Computed values

Ag3AuTeSe [R3], -1.6% biaxial strain in the (0001) plane by PBEsol -> volume 22.3 Å³/atom
Mg2AgInTe4 [#121] by HSE06 -> volume 33.9 Å³/atom